Simulation summary

r²SCAN predicts that the cubic In2Ge2O7(110) surface has an E_vac − E_VBM of 6.80 eV.